Computed values

## Ga<sub>6</sub>AuLa (space group P4/mmm)
optB88-vdW results
DOS near E<sub>F</sub> (about ±0.2 eV): 0.289 states/eV per atom

## LaYSbBi (space group R3m)
MS0 results
DOS near E<sub>F</sub> (about ±0.2 eV): 0.140 states/eV per atom

## ZrTiFe2Ir2In2 (space group P-4m2), on the lattice of ZrTiFe2Ir2Al2
revTPSS results
DOS near E<sub>F</sub> (about ±0.2 eV): 0.195 states/eV per atom

## Sr2Pd2Ag (space group Immm)
HISS results
DOS near E<sub>F</sub> (about ±0.2 eV): 0.262 states/eV per atom